Simulation summary

Sn₂Pt₉Hf (No. 123), Mössbauer hyperfine parameters of 119Sn by r²SCAN → δ(Sn) relative to CaSnO₃ or SnO₂ 1.43 mm/s, Sn Mössbauer ΔEQ -0.11 mm/s, principal component of the electric field gradient at the tin site 1.32 ×10²¹ V/m², electric field gradient asymmetry η at the tin nucleus 0.00
La3SnO (Cmmm), 119Sn Mössbauer spectrum by r2SCAN+rVV10 → δ(Sn) relative to CaSnO₃ or SnO₂ 1.82 mm/s, Sn Mössbauer ΔEQ -0.66 mm/s, principal component of the electric field gradient at the tin site 7.73 ×10²¹ V/m², electric field gradient asymmetry η at the tin nucleus 0.43
SnZnBr₄ (No. 15), Mössbauer hyperfine parameters of 119Sn by r2SCAN+rVV10 → δ(Sn) relative to CaSnO₃ or SnO₂ 3.97 mm/s, Sn Mössbauer ΔEQ 0.54 mm/s, principal component of the electric field gradient at the tin site -6.52 ×10²¹ V/m², electric field gradient asymmetry η at the tin nucleus 0.14
Sn₂UK₂S₆ (No. 12), Mössbauer hyperfine parameters of 119Sn by r2SCAN+rVV10 → δ(Sn) relative to CaSnO₃ or SnO₂ 3.68 mm/s, Sn Mössbauer ΔEQ -0.20 mm/s, principal component of the electric field gradient at the tin site 2.37 ×10²¹ V/m², electric field gradient asymmetry η at the tin nucleus 0.34
SnNTe (P21/c), 119Sn Mössbauer spectrum by r2SCAN+rVV10 → δ(Sn) relative to CaSnO₃ or SnO₂ 3.44 mm/s, Sn Mössbauer ΔEQ 0.47 mm/s, principal component of the electric field gradient at the tin site -5.64 ×10²¹ V/m², electric field gradient asymmetry η at the tin nucleus 0.04
Sn₂GaCa₂ (No. 127), Mössbauer hyperfine parameters of 119Sn by r²SCAN → δ(Sn) relative to CaSnO₃ or SnO₂ 2.15 mm/s, Sn Mössbauer ΔEQ 2.11 mm/s, principal component of the electric field gradient at the tin site -25.3 ×10²¹ V/m², electric field gradient asymmetry η at the tin nucleus 0.17
SnRh₈Sb₂ (No. 71), Mössbauer hyperfine parameters of 119Sn by r²SCAN → δ(Sn) relative to CaSnO₃ or SnO₂ 1.30 mm/s, Sn Mössbauer ΔEQ 0.28 mm/s, principal component of the electric field gradient at the tin site -3.36 ×10²¹ V/m², electric field gradient asymmetry η at the tin nucleus 0.32
SnGeS2 (Pmm2), 119Sn Mössbauer spectrum by r²SCAN → δ(Sn) relative to CaSnO₃ or SnO₂ 3.72 mm/s, Sn Mössbauer ΔEQ -0.48 mm/s, principal component of the electric field gradient at the tin site 5.52 ×10²¹ V/m², electric field gradient asymmetry η at the tin nucleus 0.50
SnRh₉Hf₂ (No. 123), Mössbauer hyperfine parameters of 119Sn by r²SCAN → δ(Sn) relative to CaSnO₃ or SnO₂ 1.51 mm/s, Sn Mössbauer ΔEQ -0.09 mm/s, principal component of the electric field gradient at the tin site 1.12 ×10²¹ V/m², electric field gradient asymmetry η at the tin nucleus 0.00
SnNa₂GeBr₆ (No. 146), Mössbauer hyperfine parameters of 119Sn by r2SCAN+rVV10 → δ(Sn) relative to CaSnO₃ or SnO₂ 3.92 mm/s, Sn Mössbauer ΔEQ 0.59 mm/s, principal component of the electric field gradient at the tin site -7.07 ×10²¹ V/m², electric field gradient asymmetry η at the tin nucleus 0.00
BiSnAu₂Ba (No. 119), Mössbauer hyperfine parameters of 119Sn by r2SCAN+rVV10 → δ(Sn) relative to CaSnO₃ or SnO₂ 2.43 mm/s, Sn Mössbauer ΔEQ 1.20 mm/s, principal component of the electric field gradient at the tin site -14.5 ×10²¹ V/m², electric field gradient asymmetry η at the tin nucleus 0.00
ordered Pd₂Sn₀.₅Si₀.₅ (No. 62), Mössbauer hyperfine parameters of 119Sn by r²SCAN → δ(Sn) relative to CaSnO₃ or SnO₂ 1.68 mm/s, Sn Mössbauer ΔEQ -1.03 mm/s, principal component of the electric field gradient at the tin site 11.7 ×10²¹ V/m², electric field gradient asymmetry η at the tin nucleus 0.61
SnAu₄P₁₀ (No. 160), Mössbauer hyperfine parameters of 119Sn by r²SCAN → δ(Sn) relative to CaSnO₃ or SnO₂ 2.10 mm/s, Sn Mössbauer ΔEQ 0.71 mm/s, principal component of the electric field gradient at the tin site -8.57 ×10²¹ V/m², electric field gradient asymmetry η at the tin nucleus 0.00
SnGaPdCa (No. 160), Mössbauer hyperfine parameters of 119Sn by r²SCAN → δ(Sn) relative to CaSnO₃ or SnO₂ 2.00 mm/s, Sn Mössbauer ΔEQ -0.09 mm/s, principal component of the electric field gradient at the tin site 1.06 ×10²¹ V/m², electric field gradient asymmetry η at the tin nucleus 0.00
ZnAlSn2As4 (I-42m), 119Sn Mössbauer spectrum by r2SCAN+rVV10 → δ(Sn) relative to CaSnO₃ or SnO₂ 2.24 mm/s, Sn Mössbauer ΔEQ 0.22 mm/s, principal component of the electric field gradient at the tin site -2.61 ×10²¹ V/m², electric field gradient asymmetry η at the tin nucleus 0.00
SnGaSbO₆ (No. 163), Mössbauer hyperfine parameters of 119Sn by r²SCAN → δ(Sn) relative to CaSnO₃ or SnO₂ 0.00 mm/s, Sn Mössbauer ΔEQ 0.04 mm/s, principal component of the electric field gradient at the tin site -0.50 ×10²¹ V/m², electric field gradient asymmetry η at the tin nucleus 0.00
Sn₄RhSc (No. 140), Mössbauer hyperfine parameters of 119Sn by r²SCAN → δ(Sn) relative to CaSnO₃ or SnO₂ 2.16 mm/s, Sn Mössbauer ΔEQ -1.14 mm/s, principal component of the electric field gradient at the tin site 13.8 ×10²¹ V/m², electric field gradient asymmetry η at the tin nucleus 0.03
ZnSnO3 (Pnma), 119Sn Mössbauer spectrum by r²SCAN → δ(Sn) relative to CaSnO₃ or SnO₂ 0.11 mm/s, Sn Mössbauer ΔEQ -0.75 mm/s, principal component of the electric field gradient at the tin site 8.72 ×10²¹ V/m², electric field gradient asymmetry η at the tin nucleus 0.47
SnBi2As3 (I4/mmm), 119Sn Mössbauer spectrum by r2SCAN+rVV10 → δ(Sn) relative to CaSnO₃ or SnO₂ 2.59 mm/s, Sn Mössbauer ΔEQ 0.12 mm/s, principal component of the electric field gradient at the tin site -1.49 ×10²¹ V/m², electric field gradient asymmetry η at the tin nucleus 0.00
SnAg₂La₅ (No. 140), Mössbauer hyperfine parameters of 119Sn by r²SCAN → δ(Sn) relative to CaSnO₃ or SnO₂ 1.81 mm/s, Sn Mössbauer ΔEQ 0.58 mm/s, principal component of the electric field gradient at the tin site -6.96 ×10²¹ V/m², electric field gradient asymmetry η at the tin nucleus 0.00
SnNpTlSe₃ (No. 11), Mössbauer hyperfine parameters of 119Sn by r2SCAN+rVV10 → δ(Sn) relative to CaSnO₃ or SnO₂ 2.87 mm/s, Sn Mössbauer ΔEQ 0.85 mm/s, principal component of the electric field gradient at the tin site -9.61 ×10²¹ V/m², electric field gradient asymmetry η at the tin nucleus 0.65
Ca3AuSn2 (P4/mmm), 119Sn Mössbauer spectrum by r²SCAN → δ(Sn) relative to CaSnO₃ or SnO₂ 2.22 mm/s, Sn Mössbauer ΔEQ 1.78 mm/s, principal component of the electric field gradient at the tin site -21.5 ×10²¹ V/m², electric field gradient asymmetry η at the tin nucleus 0.00
Mn3SnO6 (Pc), 119Sn Mössbauer spectrum by r²SCAN → δ(Sn) relative to CaSnO₃ or SnO₂ 0.20 mm/s, Sn Mössbauer ΔEQ -0.46 mm/s, principal component of the electric field gradient at the tin site 5.48 ×10²¹ V/m², electric field gradient asymmetry η at the tin nucleus 0.35
SnRh₈Y₃ (No. 160), Mössbauer hyperfine parameters of 119Sn by r²SCAN → δ(Sn) relative to CaSnO₃ or SnO₂ 2.07 mm/s, Sn Mössbauer ΔEQ 0.06 mm/s, principal component of the electric field gradient at the tin site -0.70 ×10²¹ V/m², electric field gradient asymmetry η at the tin nucleus 0.00
SnPdK (No. 12), Mössbauer hyperfine parameters of 119Sn by r²SCAN → δ(Sn) relative to CaSnO₃ or SnO₂ 2.00 mm/s, Sn Mössbauer ΔEQ -0.50 mm/s, principal component of the electric field gradient at the tin site 5.93 ×10²¹ V/m², electric field gradient asymmetry η at the tin nucleus 0.40
SnRh₄Hf₂Mg (No. 166), Mössbauer hyperfine parameters of 119Sn by r²SCAN → δ(Sn) relative to CaSnO₃ or SnO₂ 1.28 mm/s, Sn Mössbauer ΔEQ -0.01 mm/s, principal component of the electric field gradient at the tin site 0.138 ×10²¹ V/m², electric field gradient asymmetry η at the tin nucleus 0.00
SnSr₂SbS₅ (No. 36), Mössbauer hyperfine parameters of 119Sn by r2SCAN+rVV10 → δ(Sn) relative to CaSnO₃ or SnO₂ 2.20 mm/s, Sn Mössbauer ΔEQ 0.89 mm/s, principal component of the electric field gradient at the tin site -9.85 ×10²¹ V/m², electric field gradient asymmetry η at the tin nucleus 0.74
Sn₄InBa (No. 216), Mössbauer hyperfine parameters of 119Sn by r²SCAN → δ(Sn) relative to CaSnO₃ or SnO₂ 2.56 mm/s, Sn Mössbauer ΔEQ -0.48 mm/s, principal component of the electric field gradient at the tin site 5.85 ×10²¹ V/m², electric field gradient asymmetry η at the tin nucleus 0.00
calcium orthostannate (Ca₂SnO₄) (No. 138), Mössbauer hyperfine parameters of 119Sn by r²SCAN → δ(Sn) relative to CaSnO₃ or SnO₂ 0.09 mm/s, Sn Mössbauer ΔEQ 0.75 mm/s, principal component of the electric field gradient at the tin site -8.64 ×10²¹ V/m², electric field gradient asymmetry η at the tin nucleus 0.52
SnSiTe₃ (No. 12), Mössbauer hyperfine parameters of 119Sn by r2SCAN+rVV10 → δ(Sn) relative to CaSnO₃ or SnO₂ 3.13 mm/s, Sn Mössbauer ΔEQ -0.97 mm/s, principal component of the electric field gradient at the tin site 10.4 ×10²¹ V/m², electric field gradient asymmetry η at the tin nucleus 0.92
Mn₂Ti₃SnP₆O₂₄ (No. 146), Mössbauer hyperfine parameters of 119Sn by r²SCAN → δ(Sn) relative to CaSnO₃ or SnO₂ -0.23 mm/s, Sn Mössbauer ΔEQ -0.06 mm/s, principal component of the electric field gradient at the tin site 0.72 ×10²¹ V/m², electric field gradient asymmetry η at the tin nucleus 0.00
SnNi₁₄Nb (No. 123), Mössbauer hyperfine parameters of 119Sn by r²SCAN → δ(Sn) relative to CaSnO₃ or SnO₂ 1.20 mm/s, Sn Mössbauer ΔEQ -0.12 mm/s, principal component of the electric field gradient at the tin site 1.40 ×10²¹ V/m², electric field gradient asymmetry η at the tin nucleus 0.66